r²SCAN+rVV10 predicts that SSe5(001) surface (space group No. 13) has a surface energy of 0.16 J/m².